DFT results

ScNiAlN in P4/nmm was studied in PET-OMat-S (machine-learned potential), where its B0 equals 137 GPa. Pt5Ni in Pm was studied in MACE-MPA-0 (machine-learned potential), where its B0 equals 225 GPa. Within PET-OMAD-S (machine-learned potential), Sn3P2Se6 in P-3 is found to have a B0 of 37 GPa. Within PET-MAD-S 1.6 (machine-learned potential), Pb2CdS3 in Imm2 is found to have a B0 of 30 GPa. Within PET-OMat-S (machine-learned potential), FePtPdNi in I-4m2 is found to have a B0 of 155 GPa. Within r2SCAN, lanthanum lutetium oxide in R-3 is found to have a B0 of 131 GPa. Pd4Ag3Ga in I4/mmm was studied in MACE-MPA-0 (machine-learned potential), where its B0 equals 121 GPa. Within PET-OMat-S (machine-learned potential), CaSn2Te3 in Immm is found to have a B0 of 39 GPa. Within r2SCAN, BaSrAl4S8 in C222 is found to have a B0 of 38 GPa. Mg3RhZn8 in R3m was studied in PET-MAD-S 1.6 (machine-learned potential), where its B0 equals 81 GPa. HgP2 in P63/mmc was studied in MACE-MPA-0 (machine-learned potential), where its B0 equals 19 GPa. La2PdNiCu in P21/m was studied in PBEsol, where its B0 equals 66 GPa. Within PBEsol, HfWO4 in I41md is found to have a B0 of 254 GPa. Ge6S3Se2Te in Cm was studied in PBEsol, where its B0 equals 31 GPa. Within PET-OMat-S (machine-learned potential), MgCdHg2Se4 in I-42m is found to have a B0 of 43 GPa. Mo2Ru3Ni in P3m1 was studied in PET-OMat-S (machine-learned potential), where its B0 equals 249 GPa. YNi4Sn6 in I-42m was studied in MACE-MPA-0 (machine-learned potential), where its B0 equals 84 GPa. BaCuBi in I41md was studied in PBEsol, where its B0 equals 45 GPa. Within PBEsol, Ba3Hf3AsP5 in Cm is found to have a B0 of 76 GPa. aluminium antimonide in P63/mmc was studied in r2SCAN, where its B0 equals 67 GPa. As measured, AlSb (zincblende, F-43m) has a bulk modulus of 57 GPa (EDXD). Within PBEsol, Na2LaYTe3S in Pm is found to have a B0 of 29 GPa. CsTiTe2 in C2/c was studied in PBEsol, where its B0 equals 13 GPa. Ca6SeS5 in C2/m was studied in r2SCAN, where its B0 equals 60 GPa. InAlPSb in P3m1 was studied in PET-MAD-S 1.6 (machine-learned potential), where its B0 equals 57 GPa. Within PBEsol, EuCo2Si2 in I4/mmm is found to have a B0 of 128 GPa. Zr5C4N in Immm was studied in PET-OMat-S (machine-learned potential), where its B0 equals 217 GPa. InGa3Te2S2 in Pm was studied in rev-vdW-DF2, where its B0 equals 26 GPa. In6GaAsP2Sb4 in Cm was studied in PET-MAD-S 1.6+D3(BJ) (machine-learned potential), where its B0 equals 51 GPa. Within HSE06, Cu3TaNbO8 in P1 (remark: not the ground state) is found to have a B0 of 117 GPa. Mg4SeSTe2 in I-4 was studied in PET-OMat-S (machine-learned potential), where its B0 equals 40 GPa. Cd3HgZn2Te6 in P3m1 was studied in PET-OMat-S (machine-learned potential), where its B0 equals 36 GPa. Within PBEsol, TiPdAl in P63/mmc is found to have a B0 of 151 GPa.